Calculated properties

Task: estimate the one-shot HSE06 on r2SCAN+rVV10 orbitals and geometries result for an isolated slab with 6 metal-atom layers built from bulk P21/c HfO2 in the (111) orientation (bare, doped with 2 Al for Hf and 1 O vacancy per 49 Å² cell, dopants in the outermost cation layer) (remark: the same calculation in r2SCAN+rVV10 missed its lab check).
Answer: dopant site energy relative to the mid-film position (negative = more stable) -0.940 eV per Al